DFT results

With PBE, we obtain for CNTi4(1 0 0) [I-4m2, #119] (film 6.2 angstroms in thickness) a WF of 2.98 eV.